r2SCAN meta-GGA run on monoclinic Y₈InGa₃O₂ (Pm, No. 6) finished: mean distance from In to its 8 nearest neighbours = 3.194 Å, mean distance from Ga to its 8 nearest neighbours = 3.170 Å